First-principles data

Within r²SCAN+rVV10, a single Ni atom adsorbed on the pristine β-Si<sub>3</sub>N<sub>4</sub>(0001) surface (remark: functionals disagree on its spin; the surface is metastable, as it has a lower form) is found to have a nearest-neighbour distance to N at the preferred adsorption site of 1.93 Å, an adatom height at the lowest-energy site, relative to the outermost atom of the clean surface of 0.25 Å, a net Bader charge at the lowest-energy adsorption site of 0.60 e and a size of the adatom's Hirshfeld spin moment at its lowest-energy binding site of 0.90 Bohr magnetons.
Within DFT (PBEsol), an adsorbed W monomer on N-modified Rh(111) (¼ ML N) (remark: the added element's arrangement is assumed) is found to have a nearest-neighbour distance to N at the preferred adsorption site of 1.91 Å, an adatom height at the lowest-energy site, relative to the outermost atom of the clean surface of 0.87 Å, a net Bader charge at the lowest-energy adsorption site of 1.76 e and a size of the adatom's Hirshfeld spin moment at its lowest-energy binding site of 0.00 Bohr magnetons.